Simulation summary

formula & system & functional & remark & result \\
\hline
bilayer of GaSe-type Ga2SSe (Se-Ga-Ga-S from the bottom) on GaS in AbbA AccA stacking & stacking written from the bottom layer up, anion sites capitalized, lattice mismatch fully accommodated by strain & r2SCAN+rVV10 & not checked against measurements & stacking energy relative to AbbA BaaB 61.82 meV per unit cell; interlayer distance between facing atomic planes 3.881 angstrom; electrostatic potential of the top vacuum region relative to the bottom one -231.4 mV \\
amorphous In-Ga-O with In:Ga = 2:1 & O atom (bonded to 3 In and 1 Ga at 2.07 to 2.26 Å), defect-free, melt-quenched sample 5 & LAK on r2SCAN geometries & such values missed their lab check; a learned potential made the glass & ¹⁷O QCC (C_Q) 2.51 MHz \\